DFT results

| formula | symmetry | system | theory | remark | calculated max. energy gap near EF [eV] | calculated E_LUMO − E_HOMO [eV] | net spin magnetic moment per cell [μ_B] | largest atomic spin magnetic moment [μ_B] |
|---|---|---|---|---|---|---|---|---|
| tetragonal Sc2SiO5 | I41/amd, #141 | neutral O vacancy defect (4-fold site), simulation box of 32 atoms | DD-r²SCANH | doubtful: the moment doesn't fit the electron count, so bands are partly filled on this k-mesh | 3.417 | 0.000 | 0.750 | 0.063 |